Computed values

We ran PBE+U on Eu2CdP2 (Cmc2_1, No. 36) and found that its ΔH_f is -0.93 eV per atom. When ordered W0.75Mo0.25O3 (P4/mmm, No. 123) (+1.2% (110) biaxial strain) is calculated with DFT (PBEsol), the calculated E_g^dir is 0.245 eV. When Sr6GaN5 (P6_3/mcm, No. 193) is calculated with DFT (PBEsol), the calculated bandgap energy is 0.27 eV. We ran PBE+U on ordered Hf0.25Ti0.75O2 (P2/m, No. 10) ((100) in-plane biaxial strain of -1.5%, no out-of-plane cell relaxation) and found that its directional harmonic mean hole mass ⟨1/m_h*⟩⁻¹ is 2.116 m_0.